With r2SCAN+rVV10, we obtain for a shorted capacitor of tetragonal (P4mm) PbTiO3 (001) between RuO2-ended SrRuO3(001) electrodes (9 cation planes thick, ending in PbO, cubic perovskite SrRuO3 strained to fit the film, abrupt single-domain model, at the interface that the polarization points away from) (remark: not checked against measurements) an areal density of contacts from the film's O to the electrode's Ru of 6.6 per nm², a shortest length of contacts from the film's O to the electrode's Ru of 1.99 Å, a mean length of contacts from the film's O to the electrode's Ru of 1.99 Å, an areal density of contacts from the film's Pb to the electrode's Ru of 26.6 per nm², a shortest length of contacts from the film's Pb to the electrode's Ru of 3.47 Å and a mean length of contacts from the film's Pb to the electrode's Ru of 3.47 Å. With r2SCAN+rVV10, we obtain for a shorted BaTiO$_{3}$ FeCAP (P4mm phase, (001) orientation) with RuO$_{2}$-terminated SrRuO$_{3}$(001) on both sides (17 cation planes thick, ending in BaO, cubic perovskite SrRuO3 strained to fit the film, abrupt single-domain model, with Ca in place of all the outermost cations at its top interface, polarized toward the top interface, at the interface that the polarization points away from) (remark: not checked against measurements) an areal density of contacts from the film's O to the electrode's Ru of 6.4 per nm², a shortest length of contacts from the film's O to the electrode's Ru of 1.97 Å, a mean length of contacts from the film's O to the electrode's Ru of 1.97 Å, an areal density of contacts from the film's Ba to the electrode's O of 25.4 per nm², a shortest length of contacts from the film's Ba to the electrode's O of 2.89 Å and a mean length of contacts from the film's Ba to the electrode's O of 2.89 Å. With r2SCAN+rVV10, we obtain for the short-circuited RuO$_{2}$(100)/Pca2_1-Hf$_{0.5}$Zr$_{0.5}$O$_{2}$(001)/RuO$_{2}$(100) heterostructure with each electrode terminated by its O plane (8 cation planes thick, ordered alloy, rutile RuO2 strained to fit the film, abrupt single-domain model, polarization counted from cubic fluorite, at the interface that the polarization points toward) (remark: not checked against measurements; the film became distorted at an interface; the film reconstructed here) an areal density of contacts from the film's O to the electrode's Ru of 7.6 per nm², a shortest length of contacts from the film's O to the electrode's Ru of 1.85 Å, a mean length of contacts from the film's O to the electrode's Ru of 2.00 Å, an areal density of contacts from the film's Hf to the electrode's O of 5.0 per nm², a shortest length of contacts from the film's Hf to the electrode's O of 2.03 Å and a mean length of contacts from the film's Hf to the electrode's O of 2.10 Å. Calculations on a shorted metal-ferroelectric-metal structure of Pca2_1 Hf$_{0.5}$Zr$_{0.5}$O$_{2}$(111) with Ru(0001) as top and bottom electrodes (4 cation planes thick, ordered alloy, hcp Ru strained to fit the film, abrupt single-domain model, polarization counted from cubic fluorite, at the interface that the polarization points away from) with r2SCAN+rVV10 (remark: not checked against measurements) yield an areal density of contacts from the film's O to the electrode's Ru of 11.0 per nm², a shortest length of contacts from the film's O to the electrode's Ru of 1.98 Å, a mean length of contacts from the film's O to the electrode's Ru of 2.18 Å, an areal density of contacts from the film's Zr to the electrode's Ru of 17.7 per nm², a shortest length of contacts from the film's Zr to the electrode's Ru of 2.98 Å and a mean length of contacts from the film's Zr to the electrode's Ru of 3.45 Å. Calculations on a KNbO$_{3}$(001) thin-film capacitor (polar tetragonal P4mm phase) with Ru-terminated RuAl(001) electrodes at zero bias (short circuit) (17 cation planes thick, ending in NbO2, CsCl-type RuAl strained to fit the film, abrupt single-domain model, at the interface that the polarization points toward) with r2SCAN+rVV10 (remark: not checked against measurements; the electrode is strained by up to 5.8%) yield an areal density of contacts from the film's O to the electrode's Ru of 12.7 per nm², a shortest length of contacts from the film's O to the electrode's Ru of 2.08 Å, a mean length of contacts from the film's O to the electrode's Ru of 2.08 Å, an areal density of contacts from the film's Nb to the electrode's Ru of 25.4 per nm², a shortest length of contacts from the film's Nb to the electrode's Ru of 2.78 Å and a mean length of contacts from the film's Nb to the electrode's Ru of 2.78 Å. Calculations on a shorted metal-ferroelectric-metal structure of Pca2_1 ZrO$_{2}$(001) with Ru(0001) as top and bottom electrodes (8 cation planes thick, hcp Ru strained to fit the film, abrupt single-domain model, polarization counted from cubic fluorite, at the interface that the polarization points toward) with r2SCAN+rVV10 (remark: not checked against measurements; the electrode is strained by up to 5.5%) yield an areal density of contacts from the film's O to the electrode's Ru of 7.5 per nm², a shortest length of contacts from the film's O to the electrode's Ru of 2.14 Å, a mean length of contacts from the film's O to the electrode's Ru of 2.18 Å, an areal density of contacts from the film's Zr to the electrode's Ru of 35.0 per nm², a shortest length of contacts from the film's Zr to the electrode's Ru of 2.69 Å and a mean length of contacts from the film's Zr to the electrode's Ru of 3.28 Å. With r2SCAN+rVV10, we obtain for a shorted metal-ferroelectric-metal structure of Pca2_1 HfO$_{2}$(001) with Ru(0001) as top and bottom electrodes (8 cation planes thick, hcp Ru strained to fit the film, abrupt single-domain model, polarization counted from cubic fluorite, at the interface that the polarization points toward) (remark: not checked against measurements; the electrode is strained by up to 6.4%) an areal density of contacts from the film's O to the electrode's Ru of 7.6 per nm², a shortest length of contacts from the film's O to the electrode's Ru of 2.15 Å, a mean length of contacts from the film's O to the electrode's Ru of 2.20 Å, an areal density of contacts from the film's Hf to the electrode's Ru of 36.9 per nm², a shortest length of contacts from the film's Hf to the electrode's Ru of 2.69 Å and a mean length of contacts from the film's Hf to the electrode's Ru of 3.29 Å.